DFT results

According to r²SCAN+rVV10, HF-adsorbed bixbyite Y₂O₃(111) (9.3 HF/nm², initially bare) (surface unit cell of 1.94 nm²) (remark: a rebuilt layer, which a real surface needn't reach; from a provisional projection) has an avg. ICOHP(O–Y) before modification (intact back bonds, lifted surface O bound to 2 added H) of -4.44 eV and a mean ICOHP after surface treatment for the intact oxygen–yttrium back bonds of a lifted surface O attached to 2 added H of -2.51 eV.